DFT results

r²SCAN predicts that a sheet of MoReS4 has a work function of 4.52 eV.
WC gives a sheet of PbSnSe2Te (remark: doubtful) a work function of 5.13 eV.
r²SCAN predicts that a sheet of TaWSe4 has a work function of 5.44 eV.
PBE+D3(BJ) gives a sheet of Si (remark: doubtful) a work function of 4.59 eV.
GGA-PBEsol gives a sheet of MoReSe4 a work function of 4.39 eV.
HSE predicts that a sheet of CuClBr (remark: doubtful: this k-mesh is coarse for a metal) has a work function of 6.31 eV.
LDA gives a sheet of Mo2SeTe3 (+3% biaxial strain in its plane) (remark: doubtful) a work function of 4.75 eV.
GGA-PBE predicts that a sheet of Ga2SeTe2 has a work function of 5.00 eV.
r²SCAN gives a sheet of MoZrSe4 a work function of 5.86 eV.
GGA-PBEsol gives a sheet of HfMoSe2Te2 (remark: doubtful) a work function of 5.06 eV.
HSE03 predicts that a sheet of HfZrSb2ICl (remark: doubtful) has a work function of 4.69 eV.
GGA-PBEsol predicts that a sheet of titanium(III) oxychloride has a work function of 5.16 eV.
LDA gives a sheet of SnSeTe (remark: doubtful) a work function of 5.62 eV.
LDA predicts that a sheet of Nb2MoWS8 (in-plane strain: +0.5%, biaxial) has a work function of 6.14 eV.
GGA-PBE predicts that a sheet of CrSSe (on the lattice of VSSe) (remark: doubtful) has a work function of 5.32 eV.
GGA-PBEsol predicts that a sheet of SbVTe4 (+1.5% uniaxial strain in its plane, at right angles to a shortest lattice vector) has a work function of 5.02 eV.